compound, system, method, remark, result
crystalline GaAs (F-43m) containing 6.25 B_Ga impurities per hundred Ga sites (1.4×10²¹ cm⁻³), "periodic neutral impurities, r2SCAN lattice of the undoped host, spin-orbit coupling neglected", HSE06 on r2SCAN geometries, not checked against measurements, "ΔE_VBM (doped minus undoped, host cores aligned) 0.002 eV; spectral weight retained by the valence band edge 96 %; fraction of the valence band edge state on boron 1.0 %; doping-induced conduction band edge shift (aligned at the host cores) -0.151 eV; Bloch character retained by the conduction band edge 96 %; CBM weight on B 4.0 %"
Si (Fd-3m) with In on 0.463% of the Si sites (2.3×10²⁰ cm⁻³), "periodic array of neutral dopants, at the undoped r2SCAN lattice, no spin-orbit coupling", r²SCAN, not checked against measurements, "ΔE_VBM (doped minus undoped, host cores aligned) 0.083 eV; spectral weight retained by the valence band edge 85 %; fraction of the valence band edge state on indium 4.8 %; doping-induced conduction band edge shift (aligned at the host cores) 0.016 eV; Bloch character retained by the conduction band edge 99 %; CBM weight on In 0.5 %"
Ge (Fd-3m) with Sb on 0.781% of the Ge sites (3.4×10²⁰ cm⁻³), "periodic array of neutral dopants, at the undoped r2SCAN lattice, no spin-orbit coupling, conduction band edge taken at L", TASK on r2SCAN geometries, not checked against measurements, "ΔE_VBM (doped minus undoped, host cores aligned) -0.029 eV; spectral weight retained by the valence band edge 100 %; fraction of the valence band edge state on antimony 1.0 %; doping-induced conduction band edge shift (aligned at the host cores) -0.037 eV; Bloch character retained by the conduction band edge 99 %; CBM weight on Sb 1.6 %"
In2O3 (Ia-3) with Tl on 6.25% of the In sites (1.9×10²¹ cm⁻³), "periodic array of neutral dopants, site beside 6 O, at the undoped r2SCAN lattice, site symmetry 2, no spin-orbit coupling", r²SCAN, "not checked against measurements; another form is close in energy, and other methods may prefer it", "ΔE_VBM (doped minus undoped, host cores aligned) 0.011 eV; spectral weight retained by the valence band edge 98 %; fraction of the valence band edge state on thallium 1.2 %; doping-induced conduction band edge shift (aligned at the host cores) -0.134 eV; Bloch character retained by the conduction band edge 98 %; CBM weight on Tl 7.0 %"